First-principles data

Compound	Symmetry	System	Functional	Calculated electronic band gap [eV]
orthorhombic In2MgGeN4	No. 25	fixed MgIn2SnN4 cell	PBEsol	0.00